Simulation summary

We ran DFT (r2SCAN) on the MnCo3(110) surface in Pmmm (thickness t = 8.1 Å) and found that its near-Fermi-level density of states (DOS, window half-width ≈ 0.2 eV) is 0.787 states/eV per atom, its spin polarization around the Fermi energy is -61.21 % and its maximum atom-resolved spin moment is 3.882 μ_B.

We ran DFT-PBE on a (001) film of iron diantimonide (thickness: approx. 8 Å) and found that its near-Fermi-level density of states (DOS, window half-width ≈ 0.2 eV) is 0.917 states/eV per atom, its spin polarization around the Fermi energy is -36.36 % and its maximum atom-resolved spin moment is 2.292 μ_B.

We ran DFT-PBEsol on Ti2MoAl in Fm-3m and found that its near-Fermi-level density of states (DOS, window half-width ≈ 0.2 eV) is 0.708 states/eV per atom and its mean carrier speed at the Fermi energy is 3.161 10⁵ m/s.

When NaTiAsCl in R3m is calculated with DFT (LDA), the near-Fermi-level density of states (DOS, window half-width ≈ 0.2 eV) is 0.677 states/eV per atom and the mean carrier speed at the Fermi energy is 2.652 10⁵ m/s.

When the Ti2CSn MAX phase(11-20) surface (thickness t = 6.3 Å) is calculated with DFT (r2SCAN), the near-Fermi-level density of states (DOS, window half-width ≈ 0.2 eV) is 0.789 states/eV per atom.

When the (110) surface of TiWNi2 in P4/mmm (3.7 Å film) is calculated with DFT-PBE, the near-Fermi-level density of states (DOS, window half-width ≈ 0.2 eV) is 1.120 states/eV per atom and the maximum atom-resolved spin moment is 0.001 μ_B.

When a sheet of 1T-tantalum(IV) sulfide (2-layer-thick film) is calculated with PBE+D3(BJ), the near-Fermi-level density of states (DOS, window half-width ≈ 0.2 eV) is 0.486 states/eV per atom.

We ran r²SCAN+rVV10 on AuH4CoO4 in P-1 (remark: doubtful) and found that its near-Fermi-level density of states (DOS, window half-width ≈ 0.2 eV) is 0.196 states/eV per atom and its spin polarization around the Fermi energy is 78.58 %.

We ran r²SCAN+rVV10 on the BaFe2S4(100) surface in I4/m (thickness t = 10.9 Å) (remark: doubtful) and found that its near-Fermi-level density of states (DOS, window half-width ≈ 0.2 eV) is 0.860 states/eV per atom.

We ran DFT (LDA) on Pt3Se5S in R3 (remark: doubtful) and found that its near-Fermi-level density of states (DOS, window half-width ≈ 0.2 eV) is 0.224 states/eV per atom.

When the SnAl2(0001) surface in P6222 (thickness t = 13.0 Å) is calculated with DFT-PBEsol, the near-Fermi-level density of states (DOS, window half-width ≈ 0.2 eV) is 0.471 states/eV per atom.

We ran r²SCAN+rVV10 on Nb2CN in Pmmn and found that its near-Fermi-level density of states (DOS, window half-width ≈ 0.2 eV) is 0.396 states/eV per atom.